Crystal & Space group & System & Theory & Result \\
\hline
InSCl & R3m & - & r2SCAN+rVV10 & formation energy -1.07 eV/atom \\
Ta6Ru7 & P-1 & - & DFT (r2SCAN) & magnetization M 0.00 μB/atom \\
Ag13Zn2 & P-1 & (1-10) surface & DFT (r2SCAN) & γ_surf 0.97 J/m^2 \\
CaAu3Cd2 & P63/mmc & - & DFT (r2SCAN) & calculated band gap Eg 0.00 eV \\
Bi4Hf3S12 & C2/m & neutral V(S) defect & HSE06+D3 & ΔM_tot per vacancy 0.00 μ_B \\
Ti2Si2Se & P4/nmm & - & DFT (r2SCAN) & average volume per atom 17.1 A^3/atom \\
La2CoScO6 & P21/c & - & TASK & calculated direct–fundamental bandgap difference (TASK) 0.02 eV \\
NbFe2Ni8Ga5 (110) surface & P4/mmm & - & DFT (r2SCAN) & adsorption energy of the undissociated NH3 molecule with the r²SCAN meta-GGA -1.46 eV \\
Ti11Ge4N18 & C2/m & - & DFT (r2SCAN) & incompressibility 112 GPa \\
Hf10C6As5 & P-6m2 & - & DFT (r2SCAN) & incompressibility 181 GPa \\
C40 TaGe2 & - & dilute solid solution of manganese & DFT (r2SCAN) & enthalpy of solution of Mn substituting for Ta 0.66 eV; E_sol(Mn_Ta) at the solubility limit 1.00 eV; volume change per Mn atom substituting for Ta -0.8 Å^3; Eb(Mn_Ta–vacancy) 0.30 eV \\
NaCu2Si2 & I4/mmm & - & DFT (r2SCAN) & average volume per atom 15.7 A^3/atom \\
MgCdS2 & R32 & - & hybrid DFT (HSE06) & magnetization M 0.00 μB/atom \\
BaLaTi4As4O2 & P4/mmm & - & DFT (r2SCAN) & ρ 5.83 g/cc; decomposition energy (negative if stable) 61 meV/atom; cohesive energy (E_coh) 5.29 eV/atom; D(EF) 0.52 per eV per atom \\
Sr3AlHO4 & I4/mcm & - & DFT (r2SCAN) & magnetization M 0.00 μB/atom \\
RbHgBr3 & P4/mmm & - & DD-RSH-CAM with spin-orbit coupling & calculated minimum direct energy gap less the fundamental gap with the dielectric-dependent range-separated hybrid DD-RSH-CAM 0.85 eV \\
PbTb2I2 & P-3m1 & - & r2SCAN+rVV10 & incompressibility 25 GPa \\
Heusler Co2TaGa (111) surface & - & - & DFT (r2SCAN) & γ_surf 2.83 J/m^2 \\
IrAl3 & P63/mmc & elements: metals & DFT (r2SCAN) & E_form of the lowest-energy stoichiometric antisite pair 1.75 eV \\
Cu4TiS4 & I-42m & - & hybrid DFT (HSE06) & average volume per atom 17.7 A^3/atom \\
CaBiZnO2(PO4) & Pnma & - & DFT (r2SCAN) & magnetization M 0.00 μB/atom \\
PdSe & P42/mmc & (101) surface, slab: large & RPBE & RPBE adsorption energy of H 0.01 eV; RPBE Ead(CO) -0.97 eV; RPBE adsorption energy difference ΔE_H − ΔE_CO 0.98 eV \\
NiTc2O8 & P-3c1 & - & r2SCAN+U & elastic shear modulus 13 GPa; elastic modulus (E) 30 GPa \\
Nb4W5 & Im-3m & - & DFT (r2SCAN) & ρ 14.29 g/cc; decomposition energy (negative if stable) 18 meV/atom; cohesive energy (E_coh) 7.33 eV/atom; D(EF) 0.53 per eV per atom \\